Simulation summary

## CaCl2O4Sb2Sr (Amm2)
PBEsol results
remark: without LO-TO splitting
ω_max(Γ): 590 cm-1

## HfNSc (P3m1)
PET-OMAD-S (machine-learned potential) results
lowest ω_opt(Γ) (< 0 if imaginary): 186.0 cm-1

## Ir4P4TeSe3 (R3), on the lattice of Ir4As4TeSe3
PBEsol results
calculated minimum vertical band gap: 1.510 eV

## Ba2O6RuSc (Fm-3m)
WC results
remark: not the ground state
net magnetization: 0.26 Bohr magnetons per atom

## Ta2TiFe3Co3Si3 (Imm2)
r2SCAN results
ρ_calc: 9.595 g/cm^3
mean NN distance: 2.488 angstrom
lattice parameter a: 4.090 angstrom
b: 12.27 angstrom
lattice parameter c: 5.783 angstrom
mean nearest-neighbour (NN) distance of titanium for a coordination number of 8: 2.493 angstrom

## Cr2Rh9W (P-3m1)
WC results
net magnetization: 0.26 Bohr magnetons per atom

## Ag4HF3 (Pm-3m)
r2SCAN results
harmonic mean of the directional hole effective masses: 0.650 m₀

## BaPd2Zn (R-3m)
SevenNet-l3i5 (machine-learned potential) results
volume: 24.4 Å³ per atom

## VInF3 (Pm-3m)
rSCAN results
calculated VBM–CBM gap: 0.83 eV

## PdAl (P213), +1% biaxial strain in the (001) plane
MS1 results
volume: 14.5 Å³ per atom

## AsBeLi (P6_3mc)
PBEsol results
formation energy per atom: -0.47 eV/atom

## InNi3Sn2 (P6/mmm)
r2SCAN results
ab-plane electron-phonon resistivity at room temperature: 18.88 μΩ-cm
phonon-limited resistivity along the c axis at room temperature: 3.924 μΩ-cm
e-ph coupling constant: 0.149
electron mean free path λ (300 K): 19.61 nm